compound, space group, method, density [g/cc], mean nearest-neighbor separation [angstrom], a-axis lattice constant [angstrom], unit cell dimension b [angstrom], lattice parameter c [angstrom], average S nearest-neighbor distance [angstrom]
Cu₂GaBS₄, "Ama2, no. 40", DFT (r2SCAN), 4.264, 2.062, 7.261, 7.290, 9.884, 1.966